Computed values

## Al4SiO8 (space group C2/m), Ti on Al's site, site 4i at 0.24 0 0.64, in the growth that favours it most
r²SCAN with HSE06 band edges results
formation energy with Fermi level at valence band top (charge 0): 0.74 eV

## AuLiF4 (space group C2/c), Cl substitutional on F (Cl_F), site 8f at 0.13 0.34 0.18, in the growth that favours it most
r²SCAN with HSE06 band edges results
formation energy with Fermi level at valence band top (charge +1): -0.14 eV